First-principles data

PBEsol predicts that a substitutional Co impurity at the As site (5-fold site) in Y2Ni4GeAs3 (P-4m2, no. 115) (8.33% Co) has a lattice constant a of 4.022 Å, a lattice constant c of 9.530 Å, a mean distance from the doped site to its 5 nearest neighbours of 2.328 Å and a change in volume per atom of -0.207 %. r2SCAN gives a substitutional Zn impurity at the Al site in Ti2Pd9Al (P4/mmm, no. 123) (1 in 4) a lattice constant a of 3.891 Å, a lattice constant c of 11.64 Å, a mean distance from the doped site to its 12 nearest neighbours of 2.767 Å and a change in volume per atom of 0.085 %. HSE06 predicts that a substitutional In impurity at the Al site in CaAl2B2O7 (R32, no. 155) (1 in 8) has a lattice constant a of 4.829 Å, a lattice constant c of 24.01 Å, a mean distance from the doped site to its 4 nearest neighbours of 2.009 Å and a change in volume per atom of 2.594 %. r2SCAN predicts that a substitutional Lu impurity at the Sr site in Sr2CaWO6 (P2_1/c, no. 14) (1 in 8) has a lattice constant a of 5.713 Å, a lattice constant b of 5.870 Å, a lattice constant c of 9.929 Å, a mean distance from the doped site to its 8 nearest neighbours of 2.481 Å and a change in volume per atom of -1.403 %. r2SCAN predicts that Sc3C (R-3m, no. 166) has a lattice constant a of 3.318 Å and a lattice constant c of 24.93 Å. PBEsol predicts that a (11-20) thin film of LaAuAs (about 9 Å thick (on the ordered crystal's own axes)) has a lattice constant a of 4.156 Å, a lattice constant b of 7.594 Å, a mean distance to the nearest neighbour of 2.754 Å and a height between the outermost atoms of 7.152 Å. HSE06 gives a substitutional Pb impurity at the Si site in orthorhombic zinc silicon nitride (Pna2_1, no. 33) (1 in 8) a lattice constant a of 5.336 Å, a lattice constant b of 6.335 Å, a lattice constant c of 5.093 Å, a mean distance from the doped site to its 4 nearest neighbours of 2.087 Å and a change in volume per atom of 4.500 %. r2SCAN gives a substitutional K impurity at the Ba site (14-fold site) in Ba4SrInAl5 (P-6m2, no. 187) (1 in 12) a lattice constant a of 6.089 Å, a lattice constant c of 11.04 Å, a mean distance from the doped site to its 14 nearest neighbours of 3.631 Å and a change in volume per atom of 0.016 %. r2SCAN gives HfZn3Ga3 (R-3m, no. 166) a lattice constant a of 5.503 Å, a lattice constant c of 14.18 Å, a density of 7.821 g/cm³, a mean distance to the nearest neighbour of 2.751 Å and a mean distance from Ga to its 10 nearest neighbours of 2.790 Å. PBEsol predicts that YZr11 (P6/mmm) has a lattice constant a of 10.07 Å and a lattice constant c of 3.135 Å. r2SCAN predicts that a substitutional Cu impurity at the Pd site in Mg4Pd3 (R-3, no. 148) (1 in 12) has a lattice constant a of 11.97 Å, a lattice constant c of 5.537 Å, a mean distance from the doped site to its 14 nearest neighbours of 2.951 Å and a change in volume per atom of -0.114 %. r2SCAN+D3(BJ) predicts that O substituting for S (site 3 of 5) in Sn4S5SeTe2 (Pm) (1 in 10) has a lattice constant a of 6.476 Å, a lattice constant b of 3.741 Å, a lattice constant c of 12.46 Å, a mean distance from the doped site to its 3 nearest neighbours of 2.203 Å and a change in volume per atom of -1.941 %.